SrLaGa3O7 (Cmm2); r2SCAN meta-GGA; maximum TSM electromechanical coupling k² 4.9 %; maximum clamped-film piezoelectric constant e31,f 0.66 C/m²; maximum harvesting FOM (e31,f)²/(ε_0ε_r) 3.8 GPa
Mg2SnGeN4 (Pmn21); r2SCAN meta-GGA; maximum TSM electromechanical coupling k² 8.4 %; maximum clamped-film piezoelectric constant e31,f 1.09 C/m²; maximum harvesting FOM (e31,f)²/(ε_0ε_r) 12.5 GPa
ordered Cu2Cd0.5Zn0.5SnS4 (P-42m); r2SCAN meta-GGA; maximum TSM electromechanical coupling k² 1.7 %; maximum clamped-film piezoelectric constant e31,f 0.27 C/m²; maximum harvesting FOM (e31,f)²/(ε_0ε_r) 0.7 GPa
GaAuTi (F-43m); r2SCAN meta-GGA; maximum TSM electromechanical coupling k² 0.5 %; maximum clamped-film piezoelectric constant e31,f 0.30 C/m²; maximum harvesting FOM (e31,f)²/(ε_0ε_r) 0.4 GPa
defect chalcopyrite zinc aluminum selenide; r2SCAN meta-GGA; maximum TSM electromechanical coupling k² 0.3 %; maximum clamped-film piezoelectric constant e31,f 0.10 C/m²; maximum harvesting FOM (e31,f)²/(ε_0ε_r) 0.1 GPa
La3MgAlS7 (P63); r2SCAN meta-GGA; maximum TSM electromechanical coupling k² 17.4 %; maximum clamped-film piezoelectric constant e31,f 1.26 C/m²; maximum harvesting FOM (e31,f)²/(ε_0ε_r) 7.2 GPa
VNa3OS3 (Cmc21); r2SCAN meta-GGA; maximum TSM electromechanical coupling k² 2.1 %; maximum clamped-film piezoelectric constant e31,f 0.21 C/m²; maximum harvesting FOM (e31,f)²/(ε_0ε_r) 0.65 GPa
CuBSeS (Cc); r2SCAN meta-GGA; maximum TSM electromechanical coupling k² 0.4 %; maximum clamped-film piezoelectric constant e31,f 0.27 C/m²; maximum harvesting FOM (e31,f)²/(ε_0ε_r) 0.8 GPa
cubic yttrium oxide fluoride (F-43m); r2SCAN meta-GGA; maximum TSM electromechanical coupling k² 9.4 %; maximum clamped-film piezoelectric constant e31,f 1.17 C/m²; maximum harvesting FOM (e31,f)²/(ε_0ε_r) 11.1 GPa
Ti3MgLa2Ca2O12 (P1); r2SCAN meta-GGA; maximum TSM electromechanical coupling k² 7.9 %; maximum clamped-film piezoelectric constant e31,f 4.08 C/m²; maximum harvesting FOM (e31,f)²/(ε_0ε_r) 15.6 GPa
In2TeSe2 (I41md); r2SCAN+rVV10 and r2SCAN; maximum TSM electromechanical coupling k² 1.9 %; maximum clamped-film piezoelectric constant e31,f 0.17 C/m²; maximum harvesting FOM (e31,f)²/(ε_0ε_r) 0.4 GPa
aluminum orthotantalate (AlTaO4) (Pnc2); r2SCAN meta-GGA; maximum TSM electromechanical coupling k² 10.8 %; maximum clamped-film piezoelectric constant e31,f 1.82 C/m²; maximum harvesting FOM (e31,f)²/(ε_0ε_r) 17.9 GPa
wurtzite-stannite ZnAg2GeS4; r2SCAN meta-GGA; maximum TSM electromechanical coupling k² 3.8 %; maximum clamped-film piezoelectric constant e31,f 0.38 C/m²; maximum harvesting FOM (e31,f)²/(ε_0ε_r) 1.9 GPa
TlSbP2S6 (P21); r2SCAN+rVV10 and r2SCAN; maximum TSM electromechanical coupling k² 3.9 %; maximum clamped-film piezoelectric constant e31,f 0.31 C/m²; maximum harvesting FOM (e31,f)²/(ε_0ε_r) 0.54 GPa
SrGaGeH (P3m1); r2SCAN meta-GGA; maximum TSM electromechanical coupling k² 0.6 %; maximum clamped-film piezoelectric constant e31,f 0.36 C/m²; maximum harvesting FOM (e31,f)²/(ε_0ε_r) 0.78 GPa
Zn2OS (I-42d); r2SCAN meta-GGA; maximum TSM electromechanical coupling k² 3.5 %; maximum clamped-film piezoelectric constant e31,f 0.43 C/m²; maximum harvesting FOM (e31,f)²/(ε_0ε_r) 2.2 GPa
ordered ZnGeAs0.5P1.5 (C2); r2SCAN meta-GGA; maximum TSM electromechanical coupling k² 0.1 %; maximum clamped-film piezoelectric constant e31,f 0.11 C/m²; maximum harvesting FOM (e31,f)²/(ε_0ε_r) 0.1 GPa
Fe2Sr2O5 (Ima2); r2SCAN+U and HSE06; maximum TSM electromechanical coupling k² 2.2 %; maximum clamped-film piezoelectric constant e31,f 0.74 C/m²; maximum harvesting FOM (e31,f)²/(ε_0ε_r) 3.4 GPa
ordered Mg0.5Hg0.25Cd0.25S (I-42m); r2SCAN meta-GGA; maximum TSM electromechanical coupling k² 5.4 %; maximum clamped-film piezoelectric constant e31,f 0.39 C/m²; maximum harvesting FOM (e31,f)²/(ε_0ε_r) 1.8 GPa
Ge7Si25 (P1); r2SCAN meta-GGA; maximum TSM electromechanical coupling k² 0.0 %; maximum clamped-film piezoelectric constant e31,f 0.00 C/m²; maximum harvesting FOM (e31,f)²/(ε_0ε_r) 0 GPa
monoclinic cadmium dihydroxide; r2SCAN meta-GGA; maximum TSM electromechanical coupling k² 22.5 %; maximum clamped-film piezoelectric constant e31,f 0.69 C/m²; maximum harvesting FOM (e31,f)²/(ε_0ε_r) 6.5 GPa
WSrON2 (P1); r2SCAN meta-GGA; maximum TSM electromechanical coupling k² 34.1 %; maximum clamped-film piezoelectric constant e31,f 3.82 C/m²; maximum harvesting FOM (e31,f)²/(ε_0ε_r) 26.7 GPa
HgAg2GeTe2S2 (C2); r2SCAN+rVV10 and r2SCAN; maximum TSM electromechanical coupling k² 10.5 %; maximum clamped-film piezoelectric constant e31,f 0.53 C/m²; maximum harvesting FOM (e31,f)²/(ε_0ε_r) 2.0 GPa
InGd3O6 (Cmc21); r2SCAN and HSE06; maximum TSM electromechanical coupling k² 4.5 %; maximum clamped-film piezoelectric constant e31,f 0.68 C/m²; maximum harvesting FOM (e31,f)²/(ε_0ε_r) 3.3 GPa